[r2SCAN meta-GGA] In3As2Sb (I-4m2): calculated E_gap = 0.00 eV